formula	symmetry	case	theory	result
In5As2Sb3	C2/m	-	PBEsol	unit cell dimension a 7.092 angstrom; b-axis length 4.094 angstrom; c 17.71 angstrom
Ge7Si3	Cm	-	r²SCAN	unit cell dimension a 13.12 angstrom; b-axis length 3.958 angstrom; c 9.693 angstrom
Cs3RbCd2Pb2	Pm	Bi substituting for Pb (8-fold site), 1 in 8	r²SCAN	unit cell dimension a 7.274 angstrom; b-axis length 6.846 angstrom; c 7.774 angstrom; mean dopant–neighbour distance over the 2 closest atoms 2.907 angstrom; volumetric strain based on volume per atom -0.580 %
Ga$_{3}$NPSb	C2, No. 5	-	r²SCAN	unit cell dimension a 5.330 angstrom; b-axis length 16.32 angstrom; c 3.677 angstrom
Au$_{3}$BiInSb	P2$_{1}$/m, No. 11	-	PBEsol	unit cell dimension a 7.402 angstrom; b-axis length 4.089 angstrom; c 8.850 angstrom
AgInSn$_{2}$Te$_{4}$	P2/m, No. 10	-	r²SCAN	unit cell dimension a 7.506 angstrom; b-axis length 4.393 angstrom; c 7.585 angstrom
L12 Fe$_{3}$Pt	Pm-3m, No. 221	silicon substituting for iron, site fraction 1/24	PBEsol	unit cell dimension a 3.667 angstrom; mean dopant–neighbour distance over the 12 closest atoms 2.591 angstrom; volumetric strain based on volume per atom -0.558 %
Al$_{2}$La$_{5}$Ru$_{3}$	I2$_{1}$3, No. 199	iron substituting for ruthenium, site fraction 1/12	r²SCAN	unit cell dimension a 9.953 angstrom; mean dopant–neighbour distance over the 6 closest atoms 2.816 angstrom; volumetric strain based on volume per atom 0.079 %
Nb$_{2}$O$_{3}$	R-3, No. 148	-	HSE06	unit cell dimension a 8.030 angstrom; c 14.46 angstrom; density 5.770 g/cm³; mean nearest-neighbour (NN) spacing 2.009 angstrom; average distance between Nb and its 5 nearest neighbours 2.106 angstrom
Co$_{2}$V$_{2}$Zn	P4/mbm, No. 127	-	r²SCAN	unit cell dimension a 6.714 angstrom; c 2.689 angstrom
MnIr2Al3	P4/mmm	-	r²SCAN	unit cell dimension a 2.926 angstrom; c 9.486 angstrom
L10 CoPt	P4/mmm, No. 123	arsenic substituting for platinum, site fraction 1/16	r²SCAN	unit cell dimension a 2.666 angstrom; c 3.776 angstrom; mean dopant–neighbour distance over the 12 closest atoms 2.680 angstrom; volumetric strain based on volume per atom 0.525 %
AgFeO2	-	(001) film, about 10 Å thick (on the ordered crystal's own axes)	PBEsol	unit cell dimension a 2.736 angstrom; b-axis length 12.77 angstrom; mean nearest-neighbour (NN) spacing 1.933 angstrom; out-of-plane distance between the outermost atoms 8.306 angstrom
BiCuMg$_{14}$	P-6m2, No. 187	lithium substituting for magnesium (next to 12 Mg), site fraction 1/28	r²SCAN	unit cell dimension a 6.296 angstrom; c 10.17 angstrom; mean dopant–neighbour distance over the 12 closest atoms 3.116 angstrom; volumetric strain based on volume per atom -0.650 %
RbSTl	R3m, No. 160	barium substituting for rubidium, site fraction 1/12	HSE06	unit cell dimension a 4.493 angstrom; c 18.60 angstrom; mean dopant–neighbour distance over the 3 closest atoms 2.987 angstrom; volumetric strain based on volume per atom 2.601 %
Ba$_{2}$S	P4/nmm, No. 129	-	r²SCAN	unit cell dimension a 4.553 angstrom; c 12.81 angstrom
CdCu$_{2}$GeSTe$_{3}$	Cm, No. 8	bromine substituting for tellurium (site 1 of 2), site fraction 1/12	r²SCAN	unit cell dimension a 8.550 angstrom; b-axis length 8.508 angstrom; c 7.098 angstrom; mean dopant–neighbour distance over the 4 closest atoms 2.821 angstrom; volumetric strain based on volume per atom 0.671 %
MnPdO4	P21/c	Cu substituting for Pd, 1 in 6	r²SCAN	unit cell dimension a 5.412 angstrom; b-axis length 4.361 angstrom; c 5.398 angstrom; mean dopant–neighbour distance over the 6 closest atoms 1.952 angstrom; volumetric strain based on volume per atom -0.715 %
S$_{3}$SeZn$_{4}$	Pmc2$_{1}$, No. 26	boron substituting for zinc (site 2 of 4), site fraction 1/16	r²SCAN	unit cell dimension a 3.841 angstrom; b-axis length 6.664 angstrom; c 12.41 angstrom; mean dopant–neighbour distance over the 4 closest atoms 2.010 angstrom; volumetric strain based on volume per atom -2.389 %
Mg$_{2}$SnTi	P4/mmm, No. 123	cadmium substituting for magnesium, site fraction 1/16	r²SCAN	unit cell dimension a 4.225 angstrom; c 4.424 angstrom; mean dopant–neighbour distance over the 12 closest atoms 3.036 angstrom; volumetric strain based on volume per atom 0.007 %
FePt2	I4/mmm	-	PBEsol	unit cell dimension a 2.721 angstrom; c 11.30 angstrom; density 17.71 g/cm³; mean nearest-neighbour (NN) spacing 2.620 angstrom; minimum atomic pair distance r$_{min}$ 2.620 angstrom
Cr23C6	Fm-3m	Rh substituting for Cr (3-fold site), 1 in 23	r²SCAN	unit cell dimension a 10.52 angstrom; mean dopant–neighbour distance over the 3 closest atoms 2.182 angstrom; volumetric strain based on volume per atom 1.145 %
ZrSe3	P21/m	Ge substituting for Se (site 2 of 3), 1 in 24	r2SCAN+rVV10	unit cell dimension a 5.319 angstrom; b-axis length 3.757 angstrom; c 9.632 angstrom; mean dopant–nearest-neighbour distance 2.438 angstrom; volumetric strain based on volume per atom -1.922 %
Ba$_{2}$Bi$_{5}$Ge	I4mm, No. 107	-	r²SCAN	unit cell dimension a 7.090 angstrom; c 10.92 angstrom